DFT results

Calculations on Hg3TaOF5 in #8 with r2SCAN+rVV10 yield a volume of 16.1 Å³ per atom.